Calculated properties

Crystal, Case, Theory, Shortest Pd-O distance [Å]
Pd adatom on free-standing 1L 1H-MoSe2 with one top-face Se atom exchanged for O, transition state for permeation through the layer, r²SCAN+rVV10, 2.33